With RPBE//rev-vdW-DF2, we obtain for the reaction Ru(cymene)(chd)* → Ru(cyclo[C(CH(CH2)(CH3))CHCHC(CH3)CHCH])(chd)* + H* on Ru(10-15) (chd: 1,3-cyclohexadiene, cymene: p-cymene) (remark: an adsorbate's ring lies on the surface, and has nearly left its metal) an energy barrier for the surface reaction from the adsorbed initial state of 1.01 eV.

Calculations on cyclo[CH₂CH₂CH₂CH₂CH₂]* → cyclo[CH₂CH₂CH₂CH₂CH]* + H* on Co/Si-terminated CoSi₂(110) with RPBE//rev-vdW-DF2 (remark: the reactant is unbound in this method, so this means little) yield an energy barrier for the surface reaction from the adsorbed initial state of 1.20 eV.

Calculations on the reaction IrCp(CO)2* → IrCp(CO)* + CO* on Ir(111) with optB88-vdW//rev-vdW-DF2 (remark: the same calculation in rev-vdW-DF2 missed its lab check; an adsorbate's ring lies on the surface, and has nearly left its metal) yield an energy barrier for the surface reaction from the adsorbed initial state of 0.27 eV.

With rev-vdW-DF2, we obtain for CH₃OH* → CH₂OH* + H* on ethylbenzene-precovered Mo(321) (1.2 molecules/nm²) (1.67 nm² cell, PhEt: ethylbenzene) (remark: this method missed its lab check on clean surfaces' barriers) an energy barrier for the surface reaction from the adsorbed initial state of 0.68 eV and a reverse barrier height, Eb,rev, from products at infinite separation on the surface of 1.35 eV.

With rev-vdW-DF2, we obtain for CCF₃(ads) → CCF₂(ads) + F(ads) on the Rh(100) surface (remark: this method missed its lab check) an energy barrier for the surface reaction from the adsorbed initial state of 0.97 eV.

Calculations on the reaction SiH3CH3* → CH3* + SiH3* on Ni-terminated δ-Ni2Si(100) (axes b < a < c) precovered with 13.4 Si per nm² (1.05 nm² cell) with optB88-vdW//rev-vdW-DF2 (remark: the same calculation in rev-vdW-DF2 missed its lab check on clean surfaces' barriers; the surface itself rearranges) yield an energy barrier for the surface reaction from the adsorbed initial state of 1.67 eV, a reverse barrier height, Eb,rev, from products at infinite separation on the surface of 2.84 eV and a saddle-point energy with respect to the gaseous reactant of 1.22 eV.

Calculations on AlH₃Cl(ads) → AlH₃(ads) + Cl(ads) on RuAl(110) with mixed Al/Ru termination with rev-vdW-DF2 (remark: this method missed its lab check; the saddle is mainly another motion than the bond's breaking) yield an energy barrier for the surface reaction from the adsorbed initial state of 0.15 eV.

Calculations on the HfSi(210) surface reaction SiH₂OCH₃* → SiHOCH₃* + H* (Si-terminated slab, cell edges b < c < a) with r2SCAN+rVV10//rev-vdW-DF2 (remark: the same calculation in rev-vdW-DF2 missed its lab check) yield an energy barrier for the surface reaction from the adsorbed initial state of 0.34 eV.

With rev-vdW-DF2, we obtain for SiH₂Cl₂* → SiHCl₂* + H* on Co/Si-terminated CoSi(100) with 0.6 iPr-dad per nm² (1.56 nm² cell, iPr-dad: 1,4-diisopropyl-1,4-diazabutadiene) (remark: this method missed its lab check on clean surfaces' barriers; an adsorbed state may be short-lived) an energy barrier for the surface reaction from the adsorbed initial state of 0.30 eV.

With optB88-vdW//rev-vdW-DF2, we obtain for the CH₃CCH* → CH₂CCH* + H* step on a θ-CuAl₂(101) slab with mixed Al/Cu termination (remark: the same calculation in rev-vdW-DF2 missed its lab check) an energy barrier for the surface reaction from the adsorbed initial state of 1.55 eV and a saddle-point energy with respect to the gaseous reactant of -0.41 eV.

With r2SCAN+rVV10//rev-vdW-DF2, we obtain for the reaction CH3CH2CH2* → CH3CH2CH* + H* on Al/Cu-terminated η2-CuAl(001) (axes b < c < a) (remark: the same calculation in rev-vdW-DF2 missed its lab check; the barrier may be too low, as DFT didn't follow the whole path) an energy barrier for the surface reaction from the adsorbed initial state of 1.84 eV.

With rev-vdW-DF2, we obtain for hydrogen loss from adsorbed CH₂CHCH (CH₂CHCH* → CHCHCH* + H*) on the Ni/Si-terminated NiSi(010) slab with bulk axes b < a < c (remark: this method missed its lab check) an energy barrier for the surface reaction from the adsorbed initial state of 1.03 eV.

With rev-vdW-DF2, we obtain for the reaction Zr(C2H5)Cl3* → ZrCl3* + C2H5* on Al-terminated D023-ZrAl3(110) (remark: this method missed its lab check) an energy barrier for the surface reaction from the adsorbed initial state of 0.63 eV.

With RPBE//rev-vdW-DF2, we obtain for the reaction SiH2CH3* → CH3* + SiH2* on Si/Ti-terminated C54-TiSi2(131) (axes a < b < c) (remark: the saddle has no imaginary mode on a rigid slab) an energy barrier for the surface reaction from the adsorbed initial state of 0.60 eV.

Calculations on the reaction Mo(cyclo[CCHCHCHCH])* → Mo* + cyclo[CCHCHCHCH]* on Si-terminated Mo5Si3(110) with rev-vdW-DF2 (remark: this method missed its lab check; a much lower path may exist; DFT didn't follow the whole path) yield an energy barrier for the surface reaction from the adsorbed initial state of 2.64 eV.